1. (101) surface of α-cristobalite SiO₂ with 4.9 Q³ silanols/nm², band of the antisymmetric Si-O stretch of O bonded to two Si (one mode per cell) at the reacting site before the step O-SiMe3* + ZrCl4 → O-ZrCl3* + SiMe3Cl (earlier: SiMe3(NMe2) binds at O-H and loses NMe2 as HNMe2), cell covering 1.6 square nanometres: rev-vdW-DF2 (remark: such values missed their lab check in r2SCAN+rVV10) harm. freq. 1042 1/cm